Q: What does hybrid DFT (HSE06) give for a (100) film of ZrCoPt2 (about 8 Å thick ({110} on the underlying tetragonal axes), with Ir for the outermost Co) (remark: doubtful)?
A: The vacuum work function is 4.40 eV.

Task: estimate the TASK result for PbCd$_{2}$STe$_{2}$ (11$\bar{2}$0) in P3m1 (9.3 Å film).
Answer: electron affinity χ 2.47 eV

Task: estimate the DFT (r2SCAN) result for GaAl$_{2}$AsSb$_{2}$ (010) in Cm (8.5 Å film).
Answer: E$_{surf}$ 0.65 J/m²

Task: estimate the DFT-PBEsol result for the (111) surface of Sc6Al2O in Fm-3m (10.1 Å film).
Answer: E$_{surf}$ 1.48 J/m²

Q: What does DFT-PBEsol give for a neutral Zr-on-Sb antisite in ZrPd9Sb2 in P4/mmm (24-atom cell)?
A: The DOS near E$_{F}$ (about ±0.4 eV) is 0.379 states/eV per atom.

Q: What does hybrid DFT (HSE06) give for a neutral H interstitial in Ba2PdAg3Sb4 in P-4m2 (30-atom cell) (remark: doubtful)?
A: The DOS near E$_{F}$ (about ±0.4 eV) is 0.306 states/eV per atom.

Q: What does HISS give for MgHgTe2 in I-42d?
A: The computed direct band gap is 1.897 eV and the orientationally averaged effective hole mass (harmonic average) is 0.287 mₑ.

Task: estimate the DFT (LDA) result for ordered Al$_{0.5}$Ga$_{0.5}$GeSe in P2/m.
Answer: bulk modulus 38 GPa